Calculations on Ca2LuRuO6 [P4/mmm] with vdW-DF2 yield a net magnetization of 0.25 μB per atom. Calculations on CoCuMgZn [#47] (lattice parameters set to MgRhCuZn values) with r2SCAN meta-GGA yield a net magnetization of 0.42 μB per atom. Calculations on CrNi3 [#47] (biaxially strained by +1.5% in the (001) plane) with TASK yield a net magnetization of 0.90 μB per atom. With GGA-PBEsol, we obtain for MnFe2Pt2Pd5 [P4mm] (on the lattice of MnFe2Pt2Ni5) a net magnetization of 0.75 μB per atom.